Computed values

adsorbed BH3 on bare Mo(110), undissociated, 0.89 molecules/nm² | rev-vdW-DF2 | shortest B(adsorbate)-Mo(surface) bond length: 2.29 Å